{"compound": "bare Ru(0001) surface", "system": "reaction Ru(EtCp)(NC4H4) → C11H12NRu* + H* (by C-H scission; Ru(EtCp)(NC4H4) = (ethylcyclopentadienyl)(pyrrolyl)ruthenium) at a full inhibitor layer of acetylacetone (enol) (bound by Hacac → C5H7O2* + ½ H2; 2.5 per nm²), 1.57 nm² surface unit cell, gas-phase pressure of 10 Pa", "method": "transition-state theory on rev-vdW-DF2//r2SCAN+rVV10", "remark": "not checked against measurements; a spectator ligand has slipped on or left its metal; an unconfirmed saddle; assumes that the H is carried off; other bonds change too; the inhibitors move aside, over an unknown barrier; the top may be a constrained point on the way into the layer; with estimated vibrations", "lg(r_net / s⁻¹) per site, competing pathways excluded, T = 150 °C": -14.9, "lg(r_net / s⁻¹) per site, competing pathways excluded, T = 250 °C": -12.3, "lg(r_net / s⁻¹) per site, competing pathways excluded, T = 350 °C": -10.5}
{"compound": "bare NiAl(110)", "system": "reaction RuCp2 → C10H9Ru* + H* (by C-H scission; RuCp2 = bis(cyclopentadienyl)ruthenium), 0.92 nm² cell, gas at 10 Pa", "method": "transition-state theory on optB88-vdW//r2SCAN+rVV10", "remark": "r2SCAN+rVV10 missed its lab check on sticking probabilities; assumes that the H is carried off", "lg(r_net / s⁻¹) per site, competing pathways excluded, T = 150 °C": -2.3, "lg(r_net / s⁻¹) per site, competing pathways excluded, T = 250 °C": -1.8, "lg(r_net / s⁻¹) per site, competing pathways excluded, T = 350 °C": -1.4, "lg(r_net / s⁻¹) per site, competing pathways excluded, T = 450 °C": -1.1}
{"compound": "amorphous SiO₂ with 4.1 OH/nm²", "system": "reaction O-H* + Ru(tmm)(CO)3 → O-Ru(CO)3(tmm·H)* (Ru(tmm)(CO)3 = tricarbonyl(trimethylenemethane)ruthenium) at a full inhibitor layer of tris(dimethylamino)(methyl)silane (bound by SiMe(NMe2)3 + H* → SiC5H15N2* + C2H7N; 1.4 per nm²), 1.45 nm² surface unit cell, gas-phase pressure of 10 Pa", "method": "transition-state theory on rev-vdW-DF2//r2SCAN+rVV10", "remark": "not checked against measurements; from a constrained structure, not a true saddle; one patch of a glass that a learned potential made; the product can fall back, so it assumes a further step that takes 1 s; the slab has a lower form; with estimated vibrations", "lg(r_net / s⁻¹) per site, competing pathways excluded, T = 150 °C": -15.6, "lg(r_net / s⁻¹) per site, competing pathways excluded, T = 250 °C": -15.4, "lg(r_net / s⁻¹) per site, competing pathways excluded, T = 350 °C": -15.2}
{"compound": "bare Cu(111)", "system": "reaction [C4H10N]* + HfCp(NMe2)3 → NMe2* + [C4H10N]Hf(C5H5)(NMe2)2 (HfCp(NMe2)3 = (cyclopentadienyl)tris(dimethylamido)hafnium) at a full inhibitor layer of butylamine (bound by BuNH2 → C4H10N* + ½ H2; 6.1 per nm²), less one molecule per cell,, 1.48 nm² cell, gas at 10 Pa", "method": "transition-state theory on rev-vdW-DF2//r2SCAN+rVV10", "remark": "not checked against measurements; a higher saddle may lie on the way; an inhibitor lifts off the surface, over an unknown barrier; from a constrained structure, not a true saddle; includes a rearrangement of the surface; the top may be a constrained point on the way into the layer; with estimated vibrations", "lg(r_net / s⁻¹) per site, competing pathways excluded, T = 150 °C": -29.7, "lg(r_net / s⁻¹) per site, competing pathways excluded, T = 250 °C": -24.5, "lg(r_net / s⁻¹) per site, competing pathways excluded, T = 350 °C": -21.0}